Computed values

HSE06 on r2SCAN geometries (VASP) predicts that Tl occupying the Si lattice site at a (4,4)-type quadruple Shockley fault lying in the (0001) plane of hexagonal SiC [P63mc] (polytype 4H, Zhdanov numbers along the outward normal of the Si face, net charge -1) (remark: not checked against measurements; uncertain by about 0.01 eV from the potential step across the fault) has a segregation energy (on the site nearest the fault plane, negative if bound, from the bulk's hexagonal site, from the side of the polar fault on which the guest's energy is lower) of 0.119 eV.

scalar-relativistic r2SCAN gives a neutral Ne atom interacting with a neutral Fe atom in vacuum (energetically lowest electronic state obtained) an energy of the next electron configuration found above the lowest (0.25 Å apart) of 0.21 eV, an energy of the next electron configuration found above the lowest (0.3 Å apart) of 0.87 eV, an energy of the next electron configuration found above the lowest (0.6 Å apart) of 0.42 eV, an energy of the next electron configuration found above the lowest (0.7 Å apart) of 0.26 eV, an energy of the next electron configuration found above the lowest (0.8 Å apart) of 0.78 eV and an energy of the next electron configuration found above the lowest (1 Å apart) of 0.99 eV.

r2SCAN+SOC gives Mg3Cd [P63/mmc] (r2SCAN structure) a product ρλ of resistivity and mean free path (constant mean free path, along a) of 13.9 ×10⁻¹⁶ Ω m², a product ρλ of resistivity and mean free path (constant mean free path, along c) of 15.5 ×10⁻¹⁶ Ω m² and a product ρλ of resistivity and mean free path (constant mean free path, from the conductivity's mean over directions) of 14.4 ×10⁻¹⁶ Ω m².

DFT-LDA gives Sc-doped monoclinic ZrO2 (P21/c) with Sc on 6.25% of cation sites and charge-compensating vacancies on 1.56% of O sites (coherent with the (001) plane of the polar phase at -3% biaxial strain, in its own most stable orientation, one SQS supercell (Zr30Sc2O63)) (remark: not checked against measurements) a mean static permittivity (at fixed strain) of 18.0, a static permittivity normal to the film (at fixed strain, with its long axis along the film's normal and its twofold axis in the film's plane) of 15.7, a mean optical permittivity of 5.29, a lowest principal static permittivity (at fixed strain) of 15.6, a middle principal static permittivity (at fixed strain) of 18.7 and a highest principal static permittivity (at fixed strain) of 19.8.

PBEsol on r2SCAN geometries gives the coherent twin boundary on (111) in ZnTe [F-43m] (a rotation twin, under 3% compressive strain along the plane's normal, counting the work against that constant stress) a step in an electron's potential energy across the fault (going towards the cation face) of -0.014 eV.

rev-vdW-DF2 predicts that solid Ga(thf)Cl3 (molecular crystal in the P21/m structure, primitive cell of 2 formula units) has a density of 1.894 g/cm³, a lattice constant along the unique axis of 10.575 Å and a lowest optical phonon wavenumber at Γ of 20 cm-1.

rev-vdW-DF2//r2SCAN+rVV10 predicts that the reaction OH* + CF3COOH → O2CCF3* + H2O (surface group's replacement) on hydroxylated MgO(111) (bridging OH coverage 13.1 nm⁻²) (A = 0.91 nm² per surface cell) (remark: not checked against measurements; a barrierless path may exist; a higher saddle may lie on the way; a lower path may exist; the saddle covers only a later part of the step; the saddle may be that of another motion) has an activation barrier (from the start of the path) of 0.85 eV, a transition-state energy (relative to the separated reactants) of -0.33 eV and a reverse barrier (from an intermediate) of 0.88 eV.

ωB97M-V//ωB97X-D3(BJ) predicts that the reaction TiF3(OH)⁺(g) → TiF3(g) + OH⁺(g) (remark: not checked against measurements) has a dissociation energy at 0 K of 5.34 eV.

rev-vdW-DF2 predicts that Ru(CH3CH)Cp(CO)2 adsorbed on Ru(10-11) (remark: some starts fell apart, so it may be short-lived) has a shortest bond from adsorbate Ru to surface Ru of 2.60 Å, a shortest bond from adsorbate C to surface Ru of 2.03 Å, a shortest bond from adsorbate O to surface Ru of 2.37 Å, a longest C-C bond length within the adsorbate of 1.51 Å, a longest Ru-C bond length within the adsorbate of 2.52 Å and a longest C-O bond length within the adsorbate of 1.23 Å.

PBEsol on rescaled r2SCAN geometries gives an interstitial hydrogen atom in orthorhombic IrSi [Pnma] (another low-energy site, H with 3 Ir and 2 Si neighbors, 1.75 Å from the nearest ideal Ir lattice position) (remark: not checked against measurements) a relative energy (above r2SCAN's most stable site, which has H next to 2 Ir and 2 Si; without zero-point energy) of 0.00 eV.

B2GP-PLYP-D3(BJ)//ωB97X-D3(BJ) gives the gas-phase dissociative electron attachment e⁻ + RhOI2 → RhOI⁻ + I (remark: not checked against measurements) a thermochemical threshold energy at 0 K of -0.62 eV.

scalar-relativistic Hartree-Fock gives a neutral C atom interacting with a neutral La atom in vacuum (lowest electronic state found, head-on collision, vs. center-of-mass energy) (remark: not checked against measurements) a distance of closest approach (at 1 eV) of 1.584 Å, a distance of closest approach (at 3 eV) of 1.499 Å, a distance of closest approach (at 10 eV) of 1.337 Å, a distance of closest approach (at 30 eV) of 1.144 Å, a distance of closest approach (at 100 eV) of 0.898 Å and a distance of closest approach (at 300 eV) of 0.657 Å.

LC-ωPBE-D3(BJ)/SMD//B3LYP-D4 predicts that aqueous-phase Si–Si bond scission by water (aided by HF) in the Si(SiH3)F2-SiH3 cluster model of Si (plus 3 explicit H2O, etchant conc. 1 M, proceeding associatively) (remark: this method missed its lab check) has a Gibbs energy barrier at 25 °C (largest rise from the reactants or any minimum reached first) of 109.9 kJ/mol and a log10 of the Eyring rate per bond in s⁻¹ (25 °C, 1 mol/L of etchant) of -6.5.

GGA-PBEsol gives In-doped wurtzite AlN with In on 50% of cation sites (single-domain, fully relaxed Al24In24N48 supercell, one special quasi-random structure) (remark: not checked against measurements) an elastic constant C11 of 279 GPa, an elastic constant C12 of 120 GPa, an elastic constant C13 of 99 GPa, an elastic constant C33 of 287 GPa and an elastic constant C44 of 71 GPa.

rev-vdW-DF2 predicts that the band of the rock of CH3 bonded to N (mixed with the bend of OH bonded to Si; the 2nd highest in wavenumber of 4 such; one mode per cell) at the reacting site after the step O-H* + O-Hf(C5H5)(NMe2)2* → (O)2Hf(C5H5)(NMe2)* + HNMe2 (earlier: HfCp(NMe2)3 binds at O-H and loses NMe2 as HNMe2) on amorphous SiO2 with 4.1 OH per nm² (1.5 nm² cell) (remark: such values missed their lab check in r2SCAN+rVV10; one small patch, and a learned potential made the glass; the product may have lower forms) has a harmonic wavenumber of 1123 cm-1.

r2SCAN+rVV10//rev-vdW-DF2 predicts that C2H2* → CHC* + H* on the Si-terminated NiSi2(111) surface (remark: not checked against measurements) has a reaction energy (each species adsorbed separately) of 0.88 eV.

transition-state theory on r2SCAN-D4//PBE0-D3(BJ) predicts that the gas-phase reaction SiCl4 + HF → SiFCl3 + HCl (remark: not checked against measurements; the barrier from the reactants' complex may be much higher) has a log10 of the rate per molecule in s⁻¹ under 100 Pa of the co-reactant (200 °C) of -8.1, a log10 of the rate per molecule in s⁻¹ under 100 Pa of the co-reactant (300 °C) of -6.1 and a log10 of the rate per molecule in s⁻¹ under 100 Pa of the co-reactant (400 °C) of -4.7.

CCSD(T)//ωB97X-D3(BJ) gives gaseous SiH2(SMe2) (name: (dimethyl sulfide)dihydridosilicon) (remark: not checked against measurements) a vertical ionization energy of 7.64 eV, an adiabatic ionization energy of 7.00 eV, an adiabatic electron affinity (the anion is in loosely held pieces) of 0.27 eV and an anion vertical detachment energy (the anion is in loosely held pieces) of 1.35 eV.

r2SCAN-D4//ωB97X-D3(BJ) gives the gas-phase dissociative electron attachment e⁻ + Ti(NMe2)(OH)2 → Ti(NMe2)(OH) + OH⁻ (remark: not checked against measurements) a thermochemical threshold energy at 0 K of 3.64 eV.

r2SCAN meta-GGA gives an O atom (bonded to 1 In and 2 Ga; 3.23 Å from the defect) at an O vacancy (charge +2; the missing O was bonded to 3 In; nearest metals In at 1.9 Å, In at 2.3 Å, In at 2.3 Å, Ga at 3.0 Å and Ga at 3.5 Å) in InGaZnO4 (amorphous, quench rate = 3 K/ps) (remark: not checked against measurements; a learned potential made the glass; without the cell's charged background, about 0.2 eV higher per unit of positive charge; with the core hole its sign may differ) an initial-state O 1s binding-energy shift (relative to its element's mean in the defect-free film) of -0.23 eV and an initial-state O 1s binding-energy shift (relative to the same atom without the defect) of 0.34 eV.

scalar-relativistic MP2 predicts that a neutral Y atom interacting with a neutral Ta atom in vacuum (lowest electronic state found, head-on collision, vs. center-of-mass energy) (remark: not checked against measurements; lacks spin-orbit coupling, which matters here; far from CCSD(T), as second order isn't enough) has a distance of closest approach (at 1 eV) of 1.852 Å, a distance of closest approach (at 3 eV) of 1.761 Å, a distance of closest approach (at 10 eV) of 1.614 Å and a distance of closest approach (at 30 eV) of 1.422 Å.

r2SCAN + T-matrix and Boltzmann transport predicts that a substitutional fluorine impurity at the oxygen site in bixbyite In2O3 (charge state +1, free-carrier scattering neglected, defect concentration 1 × 10²⁰ cm⁻³) (remark: this method missed its lab check on dopants that give free carriers; the change in the bonds probably reaches beyond the atoms calculated) has a mean phonon-defect scattering rate from the mass change alone (0.5 THz) of 1.1e-05 ns⁻¹, a mean phonon-defect scattering rate from the mass change alone (1 THz) of 0.00016 ns⁻¹, a mean phonon-defect scattering rate from the mass change alone (1.5 THz) of 0.00078 ns⁻¹, a mean phonon-defect scattering rate from the mass change alone (2 THz) of 0.0024 ns⁻¹, a mean phonon-defect scattering rate from the mass change alone (3 THz) of 0.0088 ns⁻¹ and a mean phonon-defect scattering rate from the mass change alone (4 THz) of 0.011 ns⁻¹.

PBE0-D3(BJ) gives the gas-phase reaction WCl5(SH) → WCl5 + SH (remark: not checked against measurements; spin-orbit coupling is treated only roughly) a bond dissociation enthalpy at 298 K of 145.0 kJ/mol and a reaction entropy at 298 K and 1 bar of 155 J/(mol K).

r2SCAN on r2SCAN+rVV10 geometries gives an Al atom (in AlCl3; bonded to 3 Cl, and to 2 Si and 2 Ti of the surface) of reacted AlCl3 (inserted into a surface bond) on pristine C54 TiSi2(001) (surface coverage 0.64 nm⁻²) (remark: the thin slab distorts; the surface is metastable, as it has a lower form; other products may be lower) a Bader charge of Al (ground state) of 2.05 e, a Bader charge of Al (with the core hole, counting its charge) of 1.17 e and an adsorbate's gain of Bader electrons with the core hole (which overstates the charge transfer) of 1.61.